Calculated properties

GGA-PBE gives a (11-20) film of HfNbC2 (about 8 Å thick ({110} on the underlying cubic axes)) a near-Fermi-level density of states (DOS, window half-width ≈ 0.2 eV) of 0.285 states/eV per atom.